1. InScSe$_{3}$ [P3m1]: PET-MAD-S 1.6+D3(BJ) (machine-learned potential) average volume per atom 26.6 Å³ per atom
2. MoSSe [P$\bar{3}$m1]: r2SCAN+D3(BJ) lattice parameter a 3.234 Å, unit cell dimension c 25.36 Å
3. AlAs$_{3}$Ga$_{2}$In$_{3}$P$_{3}$ [P31m]: PBE0 calculated largest eigenvalue gap in the neighborhood of the Fermi level 1.651 eV, calculated energy of the lowest unoccupied state relative to the highest occupied state 1.651 eV
4. ordered Zr$_{0.5}$Ti$_{0.5}$Ge$_{0.5}$Si$_{1.5}$ (100) surface [C2], film thickness 4.3 Å: DFT-PBEsol vacuum work function 4.06 eV
5. chalcopyrite AgGaS2 [I-42d], (110) surface, 18.0 Å film: r2SCAN+D4 surface energy γ 0.59 J/m^2
6. CdI2-type Br$_{2}$Mg [P$\bar{3}$m1], ultrathin sheet, 1 monolayer: DFT-PBE valence band maximum below the vacuum level 7.32 eV
7. BeCl$_{2}$ [P$\bar{3}$m1], ultrathin sheet, 2 layers thick: r2SCAN+D3(BJ) conduction band minimum below the vacuum level 1.44 eV
8. ordered Hf$_{0.5}$Ti$_{0.5}$Si [Pmc2$_{1}$]: DFT-PBE lattice parameter a 3.719 Å, unit-cell parameter b 5.143 Å, unit cell dimension c 6.749 Å, theoretical density 7.270 g/cm³, mean nearest-neighbour distance 2.538 Å, minimum interatomic distance 2.432 Å
9. TaRe2 [I4/mmm], Hf substituting for Re, 1 in 18: DFT-PBEsol lattice parameter a 3.155 Å, unit cell dimension c 9.460 Å, average nearest-neighbor distance at the 8-coordinate dopant site 2.772 Å, change in cell volume per atom 1.015 %
10. InLu$_{2}$Pd$_{2}$ [P4/mbm]: DFT-PBEsol lattice parameter a 7.543 Å, unit cell dimension c 3.574 Å, theoretical density 11.07 g/cm³, mean nearest-neighbour distance 2.806 Å, minimum interatomic distance 2.752 Å
11. Mo$_{3}$S$_{4}$Se$_{2}$, ultrathin sheet: HSE06@PBE calculated largest eigenvalue gap in the neighborhood of the Fermi level 2.471 eV, calculated energy of the lowest unoccupied state relative to the highest occupied state 2.471 eV
12. ordered Ga$_{0.4}$Al$_{0.6}$ [C2/m], lithium-on-gallium substitution (LiGa), 1 in every 16 substituted: DFT-r2SCAN (remark: doubtful: it includes the strain energy of another functional's geometry) substitution energy -0.71 eV
13. ordered Al$_{2.5}$Ga$_{1.5}$CO$_{4}$ [P1]: DFT-PBEsol calculated energy gap 3.42 eV
14. WSnO4 [Cmmm], (100) surface, 10.2 Å film: DFT-PBEsol average DOS within approximately ±0.2 eV of the Fermi level 0.404 states/eV per atom
15. bcc Fe (001) surface [Im$\bar{3}$m], film thickness 7.0 Å: optB88-vdW vacuum work function 4.23 eV; vs experiment: work function = 4.4 eV ((001) face, approximate value)
16. 1T-S$_{2}$Ti: r2SCAN+D3(BJ) (remark: doubtful: the average over energy may be far from the value at the Fermi level itself, and can even change the other way) average DOS within approximately ±0.4 eV of the Fermi level 0.123 states/eV per atom
17. AsSi, ultrathin sheet: DFT (LDA) conduction band minimum below the vacuum level 3.75 eV
18. HfN$_{3}$Zr$_{2}$ (001) surface [I4/mmm], film thickness 13.6 Å: DFT-PBEsol average DOS within approximately ±0.2 eV of the Fermi level 0.320 states/eV per atom
19. ordered AlP$_{0.25}$As$_{0.75}$ (010) surface [Cm], film thickness 4.0 Å: PBE0@PBE valence band maximum below the vacuum level 6.58 eV
20. ZrSe3 [P21/m], sheet, 1 layer: DFT-PBE valence band maximum below the vacuum level 5.24 eV
21. Cd2Ca2AsPCl2 [Pmm2]: PBE+D4 mixing enthalpy with respect to P$\bar{6}$m2 CdCaAsCl and P$\bar{6}$m2 CdCaPCl -0.182 meV/atom
22. CuPt-ordered InGaAs2 [R3m], (11-20) surface, 8.3 Å film: DFT-PBE calculated energy gap 1.18 eV; vs experiment: Ga0.5In0.5As (alloy): band gap = 0.8 eV (polycrystal, 100 K, direct, n = 5e16 to 2.5e18 cm-3, photoconductivity)
23. ordered Mg$_{0.5}$Hg$_{0.5}$S (11$\bar{2}$0) surface [R3m], film thickness 6.2 Å: HSE06@PBE calculated energy gap 2.67 eV
24. NbSnSe4 [P-3m1], neutral Se vacancy (next to 3 Sn), 24-atom cell: r2SCAN+D3(BJ) average outward displacement of the defect's nearest neighbors -0.023 Å, maximum change in position of a host atom 0.580 Å